amorphous In-Ga-O with In:Ga = 3:1, In atom (bonded to 6 O at 2.11 to 2.32 Å), defect-free quenched configuration #4 by r²SCAN with semicore states (remark: such values missed their lab check, which had only other elements; a learned potential made the glass) => ¹¹⁵In C_Q 129 MHz
amorphous mixed oxide of indium, gallium and zinc in the atomic proportions 10:1:1, In atom (bonded to 6 O at 2.09 to 2.43 Å), defect-free quenched configuration #2 by r²SCAN with semicore states (remark: such values missed their lab check, which had only other elements; a learned potential made the glass) => ¹¹⁵In C_Q 199 MHz
amorphous InGaZnO4 with a low mass density of 5.53 g cm⁻³, In atom (bonded to 5 O; to 6 O without the defect; 2.44 Å from the defect) at an O vacancy holding two H (charge +2; as one H on metal and a hydroxyl; the missing O was bonded to 3 In and 1 Ga; nearest metals Ga at 1.9 Å, In at 2.3 Å, In at 2.4 Å, In at 2.6 Å and In at 3.5 Å) by r2SCAN (remark: such values missed their lab check, which had only other elements; a learned potential made the glass; includes a lasting rearrangement of the glass) => ¹¹⁵In C_Q -226 MHz, electric field gradient asymmetry parameter 0.39
am-In2O3, In atom (bonded to 5 O at 2.02 to 2.49 Å), defect-free quenched configuration #2 by r2SCAN (remark: such values missed their lab check, which had only other elements; a learned potential made the glass) => ¹¹⁵In C_Q -263 MHz, electric field gradient asymmetry parameter 0.47
amorphous In-Ga-Zn oxide (In:Ga:Zn = 3:2:1), In atom (with a share of the trapped electrons; neighbours O at 2.11, 2.14, 2.28 and 2.57 Å; nearest metal In at 2.87 Å; 2.08 Å from the defect) at an O vacancy (charge 0; the missing O was bonded to 2 In and 2 Ga; nearest metals In at 2.1 Å, In at 2.1 Å, Ga at 2.1 Å, Ga at 2.4 Å and In at 3.5 Å) by LAK on r²SCAN geometries (remark: such values missed their lab check, which had only other elements; a learned potential made the glass) => ¹¹⁵In C_Q -360 MHz, electric field gradient asymmetry parameter 0.16
amorphous In-Ga-O with In:Ga = 1:1, In atom (bonded to 5 O; 2.76 Å from the defect) at interstitial H (charge -1; as a hydroxyl; nearest metals Ga at 2.3 Å, In at 2.5 Å, In at 2.8 Å, In at 3.1 Å and In at 3.4 Å) by r2SCAN (remark: such values missed their lab check, which had only other elements; a learned potential made the glass; metals trap two of the electrons, and in HSE06 such forms are almost never as stable as charge +1; includes a lasting rearrangement of the glass) => ¹¹⁵In C_Q 185 MHz, electric field gradient asymmetry parameter 0.64
amorphous In-Zn-O with In:Zn = 1:1, In atom (bonded to 6 O at 2.09 to 2.52 Å), defect-free quenched configuration #2 by r2SCAN (remark: such values missed their lab check, which had only other elements; a learned potential made the glass) => ¹¹⁵In C_Q -224 MHz, electric field gradient asymmetry parameter 0.20
amorphous mixed oxide of indium, gallium and zinc in the atomic proportions 5:1:3, In atom (bonded to 6 O at 2.13 to 2.38 Å), defect-free quenched configuration #1 by r2SCAN (remark: such values missed their lab check, which had only other elements; a learned potential made the glass) => ¹¹⁵In C_Q 189 MHz, electric field gradient asymmetry parameter 0.32
amorphous mixed oxide of indium, gallium and zinc in the atomic proportions 2:1:2, In atom (bonded to 5 O at 2.08 to 2.15 Å), defect-free quenched configuration #1 by r2SCAN (remark: such values missed their lab check, which had only other elements; a learned potential made the glass) => ¹¹⁵In C_Q 277 MHz, electric field gradient asymmetry parameter 0.05
amorphous In-Zn-O with In:Zn = 2:1, In atom (bonded to 6 O; 3.60 Å from the defect) at interstitial H (charge -1; as H on metal; nearest metals Zn at 1.7 Å, In at 2.0 Å, Zn at 2.7 Å, In at 2.8 Å and In at 3.2 Å) by HSE06 on r²SCAN geometries (remark: such values missed their lab check, which had only other elements; a learned potential made the glass; usually not the lowest form at this charge) => ¹¹⁵In C_Q -176 MHz
amorphous In-Ga-Zn oxide (In:Ga:Zn = 4:1:1), In atom (with a share of the trapped electrons; neighbours O at 2.09, 2.18, 2.23 and 2.49 Å; nearest metal Zn at 3.06 Å; 1.69 Å from the defect) at an O vacancy (charge 0; the missing O was bonded to 3 In and 1 Zn; nearest metals In at 1.7 Å, In at 2.1 Å, Zn at 2.3 Å, In at 2.4 Å and Zn at 3.3 Å) by LAK on r²SCAN geometries (remark: such values missed their lab check, which had only other elements; a learned potential made the glass; it may ionize in a larger cell) => ¹¹⁵In C_Q 169 MHz, electric field gradient asymmetry parameter 0.65
amorphous mixed oxide of indium, gallium and zinc in the atomic proportions 5:1:6, In atom (with a share of the trapped electrons; neighbours O at 2.09, 2.17, 2.19 and 2.38 Å; nearest metal In at 2.78 Å; 2.77 Å from the defect) at interstitial H (charge -1; as a hydroxyl; nearest metals Zn at 2.4 Å, In at 2.6 Å, In at 2.8 Å, In at 2.9 Å and In at 3.1 Å) by r2SCAN (remark: such values missed their lab check, which had only other elements; a learned potential made the glass; metals trap two of the electrons, and in HSE06 such forms are almost never as stable as charge +1; includes a lasting rearrangement of the glass) => ¹¹⁵In C_Q -264 MHz, electric field gradient asymmetry parameter 0.44
amorphous mixed oxide of indium, gallium and zinc in the atomic proportions 2:1:1, In atom (bonded to 5 O; 3.88 Å from the defect) at an O vacancy (charge 0; the missing O was bonded to 3 In and 1 Ga; nearest metals In at 1.5 Å, In at 1.9 Å, Ga at 2.4 Å, In at 2.8 Å and Zn at 3.2 Å) by HSE06 on r²SCAN geometries (remark: such values missed their lab check, which had only other elements; a learned potential made the glass; includes a lasting rearrangement of the glass) => ¹¹⁵In C_Q 231 MHz
amorphous mixed oxide of indium, gallium and zinc in the atomic proportions 3:1:2, In atom (bonded to 5 O at 2.02 to 2.24 Å), defect-free quenched configuration #4 by HSE06 on r²SCAN geometries (remark: such values missed their lab check, which had only other elements; a learned potential made the glass) => ¹¹⁵In C_Q -113 MHz
amorphous mixed oxide of indium, gallium and zinc in the atomic proportions 3:1:1, In atom (neighbours O at 2.14, 2.18, 2.24, 2.27 and 2.36 Å; H at 1.80 Å; nearest metal Ga at 3.04 Å; 1.8 Å from the defect) at an O vacancy holding one H (charge -1; as H on metal; the missing O was bonded to 3 In; nearest metals In at 1.8 Å, In at 1.9 Å, In at 2.1 Å, Ga at 3.5 Å and In at 3.7 Å) by LAK on r²SCAN geometries (remark: such values missed their lab check, which had only other elements; a learned potential made the glass; it may ionize in a larger cell; metals trap two of the electrons, and in HSE06 such forms are almost never as stable as charge +1) => ¹¹⁵In C_Q -287 MHz, electric field gradient asymmetry parameter 0.85
amorphous In-Zn-O with In:Zn = 1:3, In atom (bonded to 5 O at 2.08 to 2.33 Å), defect-free quenched configuration #3 by r²SCAN with semicore states (remark: such values missed their lab check, which had only other elements; a learned potential made the glass) => ¹¹⁵In C_Q -293 MHz
amorphous mixed oxide of indium, gallium and zinc in the atomic proportions 1:3:6, In atom (bonded to 4 O and 1 H; to 5 O without the defect; 1.92 Å from the defect) at an O vacancy holding one H (charge +1; as H on metal; the missing O was bonded to 1 In and 2 Zn; nearest metals Zn at 1.9 Å, In at 2.1 Å, Zn at 2.4 Å, Zn at 3.0 Å and Zn at 3.0 Å) by r2SCAN (remark: such values missed their lab check, which had only other elements; a learned potential made the glass) => ¹¹⁵In C_Q -307 MHz, electric field gradient asymmetry parameter 0.58
amorphous mixed oxide of indium, gallium and zinc in the atomic proportions 4:2:3, In atom (bonded to 6 O; to 5 O without the defect; 2.81 Å from the defect) at interstitial H (charge -1; as a hydroxyl; nearest metals Zn at 2.7 Å, Ga at 2.7 Å, Zn at 2.7 Å, In at 2.8 Å and In at 3.0 Å) by HSE06 on r²SCAN geometries (remark: such values missed their lab check, which had only other elements; a learned potential made the glass; metals trap two of the electrons, and in HSE06 such forms are almost never as stable as charge +1; includes a lasting rearrangement of the glass; the sign means little, as η is near 1) => ¹¹⁵In C_Q -142 MHz
amorphous mixed oxide of indium, gallium and zinc in the atomic proportions 1:4:1, In atom (neighbours O at 2.03, 2.09, 2.13, 2.19 and 2.30 Å; nearest metal Ga at 2.83 Å; 2.17 Å from the defect) at an O vacancy (charge +2; the missing O was bonded to 1 In and 2 Ga; nearest metals In at 2.2 Å, Ga at 2.7 Å, Ga at 2.8 Å, In at 3.3 Å and Ga at 3.5 Å) by LAK on r²SCAN geometries (remark: such values missed their lab check, which had only other elements; a learned potential made the glass) => ¹¹⁵In C_Q -303 MHz, electric field gradient asymmetry parameter 0.60
amorphous In-Zn-O with In:Zn = 1:2, In atom (bonded to 6 O at 2.13 to 2.26 Å), defect-free quenched configuration #2 by HSE06 on r²SCAN geometries (remark: such values missed their lab check, which had only other elements; a learned potential made the glass) => ¹¹⁵In C_Q 150 MHz
amorphous mixed oxide of indium, gallium and zinc in the atomic proportions 1:1:2, In atom (bonded to 6 O at 2.04 to 2.38 Å), defect-free quenched configuration #1 by r²SCAN with semicore states (remark: such values missed their lab check, which had only other elements; a learned potential made the glass; the sign means little, as η is near 1) => ¹¹⁵In C_Q 247 MHz
amorphous In-Ga-Zn oxide (In:Ga:Zn = 1:1:4), In atom (bonded to 6 O at 2.12 to 2.51 Å), defect-free, quenched sample 2 by LAK on r²SCAN geometries (remark: such values missed their lab check, which had only other elements; a learned potential made the glass) => ¹¹⁵In C_Q 256 MHz
amorphous In-Ga-O with In:Ga = 2:1, In atom (bonded to 6 O at 2.10 to 2.38 Å), defect-free quenched configuration #2 by r2SCAN (remark: such values missed their lab check, which had only other elements; a learned potential made the glass) => ¹¹⁵In C_Q -227 MHz, electric field gradient asymmetry parameter 0.10
amorphous mixed oxide of indium, gallium and zinc in the atomic proportions 1:2:1, In atom (bonded to 5 O at 2.09 to 2.39 Å), defect-free quenched configuration #2 by r²SCAN with semicore states (remark: such values missed their lab check, which had only other elements; a learned potential made the glass) => ¹¹⁵In C_Q -233 MHz